{"formula": "Mg4As2O9", "sg": "P-3", "case": "P-3 order with 25% unlike pairs", "xc": "MACE-MPA-0 (machine-learned potential)", "energy difference ΔE with respect to the P-3c1 arrangement having 50% dissimilar-atom pairs [meV atom⁻¹]": 286.8}